Formula & Space group & Method & Remark & Mixing energy relative to HfTaGe and NbTaGe in the I4/mmm structure [meV/atom] \\
\hline
Hf3NbTa4Ge4 & Amm2, #38 & DFT-PBEsol & doubtful: the cell and its end members may not have kept one structure & -9.504 \\